Calculations on antipolar o-ZrO<sub>2</sub> (Pbca) with 6.25% of cation sites occupied by Ca and 12.5% by Nb (stress-free, one quasi-random Zr26Nb4Ca2O64 cell) with r²SCAN+rVV10 yield a mean Bader charge on Nb atoms of 2.87 e, a mean Bader charge on Zr atoms of 2.69 e, a mean Bader charge on Ca atoms of 1.58 e and a mean Bader charge on O atoms of -1.32 e.